Simulation summary

Hf$_{2}$N$_{2}$Se [P$\bar{3}$m1, trigonal] / r²SCAN / density: 10.29 g/cm³ / energy above competing phases: 14 meV/atom / cohesive energy: 6.85 eV/atom
EuSO$_{4}$ (europium(II) sulfate) [R3m, rhombohedral] / r²SCAN+rVV10 (remark: the magnetic order is undecided) / largest atomic moment: 6.77 μB / magnetisation: 1.03 T / lead of parallel spins over the best other order: 0.0 meV per magnetic atom
LaAuSn [P6$_{3}$mc, hexagonal] / HSE06 / theoretical band gap: 0.00 eV
ScNiGa [P$\bar{6}$2m, hexagonal] / r²SCAN / theoretical band gap: 0.00 eV
MgZrF$_{6}$ (magnesium hexafluorozirconate) [Cmcm, orthorhombic] / r²SCAN / formation energy: -3.92 eV/atom
LiFeP [P4/nmm, tetragonal] / r²SCAN / bulk modulus: 52 GPa
CuCd$_{2}$GaTe$_{4}$ [I$\bar{4}$2m, tetragonal] / r²SCAN+rVV10 / net magnetic moment: 0.00 μB/atom
Cs$_{2}$MgF$_{4}$ [I4/mmm, tetragonal] / HSE06 / theoretical band gap: 8.25 eV
CaEuN [R3m, rhombohedral] / r²SCAN+rVV10 / volume: 24.0 Å³/atom
CsAgMnO$_{3}$ [Pmma, orthorhombic] / r²SCAN+U (remark: the magnetic order is undecided) / net magnetic moment: 0.50 μB/atom
MnCr$_{2}$O$_{8}$ [P$\bar{1}$, triclinic] / r²SCAN+U / density: 3.19 g/cm³ / energy above competing phases: 52 meV/atom
FeCoAs [P$\bar{6}$2m, hexagonal] / r²SCAN / largest atomic moment: 2.81 μB / magnetisation: 0.00 T / size of the spin polarisation at Fermi level: 0.0 % / lead of parallel spins over the best other order: -7 meV per magnetic atom